r²SCAN-D4//ωB97X-D3(BJ) run on vapor-phase NH3 addition to OsO4 producing OsO2(NH2O)(OH) (remark: not checked against measurements) finished: activation enthalpy at 298 K relative to the separated reactants on the singlet surface = 147.4 kJ mol⁻¹
ωB97M-V/C-PCM//B3LYP-D4 run on HF-induced splitting of Hf(OH)3-OHf(OH)3 (HfO2 model cluster) at its Hf–O bond with H3O⁺ as co-reactant under aqueous conditions, route starting with metal binding of the new group, in 1 M pre-associated etchant with 3 extra explicit solvent waters (remark: this method missed its lab check; includes the metal's uptake of water; the metal may hold too few waters; forms with a further bridge, which can be much lower, were left out) finished: relative Gibbs energy of the pre-reactive complex (25 °C, separated reactants as zero) = -203.3 kJ mol⁻¹, Gibbs free energy of the first transition state (Hf-F bond formation) relative to the separated reactants at 25 °C = -155.5 kJ mol⁻¹, ΔG(separated reactants → intermediate) at 25 °C, with the bond still intact and a new ligand other than water on the metal = -253.3 kJ mol⁻¹, Gibbs energy of the Hf–O cleavage transition state (TS2) at 25 °C measured from the reactants at infinite separation = -168.4 kJ mol⁻¹, free energy of the product complex with respect to the isolated reactants at 25 °C = -236.3 kJ mol⁻¹
r²SCAN + harmonic transition-state theory on rescaled RPBE geometries and vibrations run on cubic iron (space group Im-3m), C hopping between interstitial positions, ferromagnetic state, at 1 bar CH4 and 1 bar H2, dilute-solution approximation, ignoring compound formation (remark: the same calculation in RPBE missed its lab check on diffusivities; this functional tends to overestimate metals' moments) finished: log₁₀[Φ/(atoms m⁻¹ s⁻¹)] at 100 °C = -5.1, log₁₀[Φ/(atoms m⁻¹ s⁻¹)] at 400 °C = 9.6
r²SCAN-D4//ωB97X-D3(BJ) run on the reactant complex of the gas-phase reaction Si(CH3)3(OCH3) + SiF(OSiH3)3 → SiF(CH3)3 + Si(OCH3)(OSiH3)3, singlet; second reactant: a molecular model of a fluoride; surface modeled: silica (remark: not checked against measurements) finished: ΔH(298 K) relative to separated reactants = -29.9 kJ mol⁻¹
rev-vdW-DF2//r²SCAN+rVV10 run on bare Ru(0001) surface, reaction Ru(tmm)(CO)3 → C7H5O3Ru* + H* (by C-H scission; Ru(tmm)(CO)3 = tricarbonyl(trimethylenemethane)ruthenium) at a full inhibitor layer of ethanethiol (bound by EtSH → C2H5S* + ½ H2; 6.3 per nm²), 1.57 nm² surface unit cell (remark: not checked against measurements; a higher saddle may lie on the way; the inhibitors move aside, over an unknown barrier) finished: ETS relative to the separated reactants = 2.83 eV, activation barrier from the adsorbed state = 3.11 eV, change in transition-state energy on inhibition, inhibited minus uninhibited, most favourable site on each surface = 5.86 eV
scalar-relativistic r²SCAN run on isolated neutral Ti–Zn atom pair, minimum-energy electronic state among those found finished: excitation energy from the lowest to the next electron configuration found at 1.3 Å = 0.04 eV, excitation energy from the lowest to the next electron configuration found at 1.4 Å = 0.29 eV, excitation energy from the lowest to the next electron configuration found at 1.5 Å = 0.46 eV, excitation energy from the lowest to the next electron configuration found at 1.6 Å = 0.51 eV, excitation energy from the lowest to the next electron configuration found at 1.8 Å = 0.76 eV, excitation energy from the lowest to the next electron configuration found at 2 Å = 0.47 eV
ωB97X-D3(BJ) run on gaseous PdCp(NH2)⁺, doublet, cation of: amido(cyclopentadienyl)palladium finished: minimum center–ligand bond length r(Pd–C) = 2.124 angstrom, max. central atom-ligand distance d(Pd-C) = 2.372 angstrom, internuclear separation R(Pd–N) = 1.911 angstrom, θ(Cp-Pd-N) = 141 degrees
B3LYP-D4/C-PCM run on fourth transition state in the aqueous cleavage of the Hf-O bond of Hf(OH)3-OTi(OH)3 (a cluster model of doped or mixed HfO2) by HF2⁻, 3 further explicit waters, etchant at 1 mol/L, a path on which the metal first binds the new group; at this point: Hf-O breaks finished: Hf–O(leaving group) distance = 3.316 angstrom, imaginary frequency magnitude = 42 cm⁻¹
r²SCAN ΔSCF on r²SCAN+rVV10 geometries run on bare a-InGaZnO4, surface Zn atom (bonded to 3 O; 1.9 Å below the surface's top heavy atom; one of 2 alike) (remark: its lab check passed, but had no case like this; one small patch, and a learned potential made the glass; its calibration, in a metal, may not carry over) finished: Zn 2p3/2 ionization potential (IP, relative to vacuum, aligned to one experimental line) = 1028.13 eV
r²SCAN run on Al vacancy on Al/Au-terminated fluorite AuAl2(110), ideal bulk termination (remark: not checked against measurements; this ideal face wouldn't be stable in equilibrium) finished: Vineyard pre-exponential factor of the jump rate along [-110] = 6.0 THz, size of the imaginary frequency along the reaction coordinate at the transition state, migration along [-110] = 1.8 THz
DFT-LDA run on RuAl (CsCl structure) Σ3 (111)[1-10] STGB containing Mn substituted for Ru, solute coverage 6.49 atoms/nm² finished: Mn impurity moment = 2.45 μ_B
r²SCAN+rVV10 run on OH-terminated amorphous HfO2 (6.7 OH nm⁻²), trimethoxy(propyl)silane adsorbed, 1.19 nm² surface unit cell (remark: one patch of a glass that a learned potential made) finished: shortest oxygen–hafnium distance, from the molecule to the surface = 2.37 angstrom, shortest oxygen–hydrogen distance, from the molecule to the surface = 1.99 angstrom, net charge of the adsorbed molecule by Bader charge analysis = 0.02 e